Computed values

compound, symmetry, system, theory, remark, result, lab value
SrSnF6(100) surface, Fm-3m, "F termination above SrSnF4, from the bulk band edges", hybrid DFT (HSE06), -, electron affinity 3.24 eV, -
diamond cubic Si, -, N_i center, hybrid DFT (HSE06), -, transition level above valence band (+1/0) 0.50 eV; transition level below conduction band (+1/0) 0.65 eV; transition level above valence band (0/-1) 0.86 eV; transition level below conduction band (0/-1) 0.28 eV, "Si (Fd-3m): defect level below the conduction band = 0.142 eV (for N, donor, implanted at 625 C, possibly interstitial N), defect level below the conduction band = 0.142 eV (for N, donor, ion implanted at 625 C, possibly interstitial N)"
TlAgTeO3, Iba2, -, hybrid DFT (HSE06), -, calculated layer band gap 3.72 eV, -
α-MgSO4, -, "N_O center, on the 8g position, fractional coordinates 0.23, 0.46, 0.25", r²SCAN with HSE06 band edges, further charges may be stable, zero phonon line (electron capture at charge 0) 4.70 eV; relaxation energy (electron capture at charge 0) 1.55 eV; mean phonon energy (electron capture at charge 0) 97 meV; lower bound on the Huang Rhys factor (electron capture at charge 0) 16.0; classical barrier to nonradiative capture (electron capture at charge 0) 1.61 eV; emission peak if radiative (electron capture at charge 0) 3.16 eV, -